DFT results

With r2SCAN, we obtain for LuAuAl (P6̄2m, No. 189) an intraband plasma frequency of 4.02 eV, an rms electron group velocity at EF of 4.99 ×10⁵ m/s, a ρ·λ of 16.5 ×10⁻¹⁶ Ω m², a smallest principal plasma frequency of 3.43 eV, a highest plasma frequency ωp in any direction of 4.99 eV and a product of resistivity and electron mean free path along the most favourable axis of 10.8 ×10⁻¹⁶ Ω m².
Calculations on Mg3IrPt2 (Cmmm) with r2SCAN yield an intraband plasma frequency of 5.74 eV, an rms electron group velocity at EF of 9.87 ×10⁵ m/s, a ρ·λ of 15.5 ×10⁻¹⁶ Ω m², a smallest principal plasma frequency of 5.44 eV, a highest plasma frequency ωp in any direction of 5.93 eV and a product of resistivity and electron mean free path along the most favourable axis of 15.1 ×10⁻¹⁶ Ω m².
Calculations on TaPt4Be3 (P4/mmm) with r2SCAN yield an intraband plasma frequency of 5.52 eV, an rms electron group velocity at EF of 7.09 ×10⁵ m/s, a ρ·λ of 13.3 ×10⁻¹⁶ Ω m², a smallest principal plasma frequency of 4.99 eV, a highest plasma frequency ωp in any direction of 5.77 eV and a product of resistivity and electron mean free path along the most favourable axis of 11.6 ×10⁻¹⁶ Ω m².
With r2SCAN, we obtain for SrNiCu₂ (R3̄m, No. 166) an intraband plasma frequency of 4.77 eV, an rms electron group velocity at EF of 6.26 ×10⁵ m/s, a ρ·λ of 14.0 ×10⁻¹⁶ Ω m², a smallest principal plasma frequency of 3.03 eV, a highest plasma frequency ωp in any direction of 5.44 eV and a product of resistivity and electron mean free path along the most favourable axis of 11.0 ×10⁻¹⁶ Ω m².
With r2SCAN, we obtain for Ca₃NiCu₂Al₆ (R3̄m, No. 166) an intraband plasma frequency of 4.28 eV, an rms electron group velocity at EF of 6.27 ×10⁵ m/s, a ρ·λ of 17.8 ×10⁻¹⁶ Ω m², a smallest principal plasma frequency of 3.68 eV, a highest plasma frequency ωp in any direction of 4.55 eV and a product of resistivity and electron mean free path along the most favourable axis of 16.3 ×10⁻¹⁶ Ω m².
With r2SCAN, we obtain for RuIr₃Cu₂B₃ (Amm2, No. 38) an intraband plasma frequency of 4.92 eV, an rms electron group velocity at EF of 5.02 ×10⁵ m/s, a ρ·λ of 11.4 ×10⁻¹⁶ Ω m², a smallest principal plasma frequency of 2.33 eV, a highest plasma frequency ωp in any direction of 5.80 eV and a product of resistivity and electron mean free path along the most favourable axis of 8.17 ×10⁻¹⁶ Ω m².
Calculations on TaCoGa₂ (P4/mmm, No. 123) with r2SCAN yield an intraband plasma frequency of 4.41 eV, an rms electron group velocity at EF of 5.53 ×10⁵ m/s, a ρ·λ of 15.2 ×10⁻¹⁶ Ω m², a smallest principal plasma frequency of 2.53 eV, a highest plasma frequency ωp in any direction of 5.10 eV and a product of resistivity and electron mean free path along the most favourable axis of 11.4 ×10⁻¹⁶ Ω m².
Calculations on YNi9Si3 (C2/m) with r2SCAN yield an intraband plasma frequency of 3.07 eV, an rms electron group velocity at EF of 2.60 ×10⁵ m/s, a ρ·λ of 15.2 ×10⁻¹⁶ Ω m², a smallest principal plasma frequency of 2.75 eV, a highest plasma frequency ωp in any direction of 3.27 eV and a product of resistivity and electron mean free path along the most favourable axis of 13.2 ×10⁻¹⁶ Ω m².
Calculations on Y2Rh3Ga (R-3m) with r2SCAN yield an intraband plasma frequency of 3.92 eV, an rms electron group velocity at EF of 4.84 ×10⁵ m/s, a ρ·λ of 16.3 ×10⁻¹⁶ Ω m², a smallest principal plasma frequency of 3.34 eV, a highest plasma frequency ωp in any direction of 4.89 eV and a product of resistivity and electron mean free path along the most favourable axis of 11.7 ×10⁻¹⁶ Ω m².
Calculations on BaAl₂ (Fd3̄m, No. 227) with r2SCAN yield an intraband plasma frequency of 4.87 eV, an rms electron group velocity at EF of 6.77 ×10⁵ m/s and a ρ·λ of 15.0 ×10⁻¹⁶ Ω m².
With r2SCAN, we obtain for URu₄B₄ (I4₁/acd, No. 142) an intraband plasma frequency of 0.37 eV, an rms electron group velocity at EF of 1.44 ×10⁵ m/s, a ρ·λ of 637 ×10⁻¹⁶ Ω m², a smallest principal plasma frequency of 0.35 eV, a highest plasma frequency ωp in any direction of 0.37 eV and a product of resistivity and electron mean free path along the most favourable axis of 547 ×10⁻¹⁶ Ω m².
Calculations on TaPt₆Al (P4/mmm, No. 123) with r2SCAN yield an intraband plasma frequency of 1.95 eV, an rms electron group velocity at EF of 3.58 ×10⁵ m/s, a ρ·λ of 50.5 ×10⁻¹⁶ Ω m², a smallest principal plasma frequency of 1.86 eV, a highest plasma frequency ωp in any direction of 2.12 eV and a product of resistivity and electron mean free path along the most favourable axis of 41.1 ×10⁻¹⁶ Ω m².
With r2SCAN, we obtain for Cr₃Te₂S₂ (C2/m, No. 12) an intraband plasma frequency of 1.67 eV, an rms electron group velocity at EF of 2.66 ×10⁵ m/s, a ρ·λ of 51.9 ×10⁻¹⁶ Ω m², a smallest principal plasma frequency of 1.25 eV, a highest plasma frequency ωp in any direction of 1.92 eV and a product of resistivity and electron mean free path along the most favourable axis of 40.4 ×10⁻¹⁶ Ω m².
Calculations on TaPd5Zn (P4/mmm) with r2SCAN yield an intraband plasma frequency of 3.93 eV, an rms electron group velocity at EF of 7.06 ×10⁵ m/s, a ρ·λ of 23.3 ×10⁻¹⁶ Ω m², a smallest principal plasma frequency of 3.17 eV, a highest plasma frequency ωp in any direction of 4.27 eV and a product of resistivity and electron mean free path along the most favourable axis of 20.0 ×10⁻¹⁶ Ω m².
With r2SCAN, we obtain for InGa2Sn (Pmmn) an intraband plasma frequency of 8.65 eV, an rms electron group velocity at EF of 12.4 ×10⁵ m/s, a ρ·λ of 8.63 ×10⁻¹⁶ Ω m², a smallest principal plasma frequency of 7.66 eV, a highest plasma frequency ωp in any direction of 9.82 eV and a product of resistivity and electron mean free path along the most favourable axis of 6.77 ×10⁻¹⁶ Ω m².
Calculations on Ti₃Fe₄Zn (P4/mmm, No. 123) with r2SCAN yield an intraband plasma frequency of 4.24 eV, an rms electron group velocity at EF of 4.42 ×10⁵ m/s, a ρ·λ of 13.8 ×10⁻¹⁶ Ω m², a smallest principal plasma frequency of 4.23 eV, a highest plasma frequency ωp in any direction of 4.26 eV and a product of resistivity and electron mean free path along the most favourable axis of 13.6 ×10⁻¹⁶ Ω m².
With r2SCAN, we obtain for Rh₄CuGa₃ (R3̄m, No. 166) an intraband plasma frequency of 5.04 eV, an rms electron group velocity at EF of 6.25 ×10⁵ m/s, a ρ·λ of 12.9 ×10⁻¹⁶ Ω m², a smallest principal plasma frequency of 4.50 eV, a highest plasma frequency ωp in any direction of 5.29 eV and a product of resistivity and electron mean free path along the most favourable axis of 12.1 ×10⁻¹⁶ Ω m².
With r2SCAN, we obtain for Ca₂Au₆Al₃ (R3̄c, No. 167) an intraband plasma frequency of 3.54 eV, an rms electron group velocity at EF of 5.23 ×10⁵ m/s, a ρ·λ of 22.4 ×10⁻¹⁶ Ω m², a smallest principal plasma frequency of 3.54 eV, a highest plasma frequency ωp in any direction of 3.55 eV and a product of resistivity and electron mean free path along the most favourable axis of 22.2 ×10⁻¹⁶ Ω m².
Calculations on Sc₄AuC₂As (P6̄m2, No. 187) with r2SCAN yield an intraband plasma frequency of 3.47 eV, an rms electron group velocity at EF of 3.38 ×10⁵ m/s, a ρ·λ of 19.6 ×10⁻¹⁶ Ω m², a smallest principal plasma frequency of 0.52 eV, a highest plasma frequency ωp in any direction of 4.24 eV and a product of resistivity and electron mean free path along the most favourable axis of 13.4 ×10⁻¹⁶ Ω m².
With r2SCAN, we obtain for Mn₄GeSiC₂ (P6̄m2, No. 187) an intraband plasma frequency of 0.92 eV, an rms electron group velocity at EF of 2.16 ×10⁵ m/s, a ρ·λ of 133 ×10⁻¹⁶ Ω m², a smallest principal plasma frequency of 0.91 eV, a highest plasma frequency ωp in any direction of 0.95 eV and a product of resistivity and electron mean free path along the most favourable axis of 116 ×10⁻¹⁶ Ω m².
With r²SCAN+rVV10, we obtain for La₄PdTe₃ (Cmmm, No. 65) an intraband plasma frequency of 2.36 eV, an rms electron group velocity at EF of 3.34 ×10⁵ m/s, a ρ·λ of 31.7 ×10⁻¹⁶ Ω m², a smallest principal plasma frequency of 1.78 eV, a highest plasma frequency ωp in any direction of 2.80 eV and a product of resistivity and electron mean free path along the most favourable axis of 23.1 ×10⁻¹⁶ Ω m².
With r²SCAN+rVV10, we obtain for LaY₂Se₃ (P3̄m1, No. 164) an intraband plasma frequency of 5.17 eV, an rms electron group velocity at EF of 6.92 ×10⁵ m/s, a ρ·λ of 14.2 ×10⁻¹⁶ Ω m², a smallest principal plasma frequency of 5.00 eV, a highest plasma frequency ωp in any direction of 5.49 eV and a product of resistivity and electron mean free path along the most favourable axis of 12.8 ×10⁻¹⁶ Ω m².
With r2SCAN, we obtain for Sc₅As₄Te (Immm, No. 71) an intraband plasma frequency of 3.06 eV, an rms electron group velocity at EF of 6.01 ×10⁵ m/s, a ρ·λ of 32.6 ×10⁻¹⁶ Ω m², a smallest principal plasma frequency of 2.45 eV, a highest plasma frequency ωp in any direction of 3.46 eV and a product of resistivity and electron mean free path along the most favourable axis of 26.6 ×10⁻¹⁶ Ω m².
With r2SCAN, we obtain for Mg4NiCu2 (R-3m) an intraband plasma frequency of 5.67 eV, an rms electron group velocity at EF of 7.12 ×10⁵ m/s, a ρ·λ of 11.6 ×10⁻¹⁶ Ω m², a smallest principal plasma frequency of 4.96 eV, a highest plasma frequency ωp in any direction of 5.99 eV and a product of resistivity and electron mean free path along the most favourable axis of 10.7 ×10⁻¹⁶ Ω m².